Calculated properties

| formula | case | theory | remark | top zone-centre optical mode [cm⁻¹] |
|---|---|---|---|---|
| orthorhombic calcium bromide | [010] axis strained uniaxially by -0.5% | PBEsol | without LO-TO splitting | 213 |